Computed values

K2PtC2 (P-3m1, trigonal) by r2SCAN+rVV10 → shear modulus 20 GPa, Young's modulus 53 GPa